First-principles data

According to RPBE, GB diffusion of Cu in the Σ5 (210)[001] symmetric tilt GB of fcc Ir (remark: the same calculation in r2SCAN missed its lab check) has a migration energy of the Cu–vacancy pair on Ir sites along [001] of 1.33 eV, a migration energy of the Cu–vacancy pair on Ir sites along [1-20] of 1.64 eV, a copper interstitial or interstitialcy migration barrier in the [001] direction of 1.51 eV and a copper interstitial or interstitialcy migration barrier in the [1-20] direction of 2.09 eV.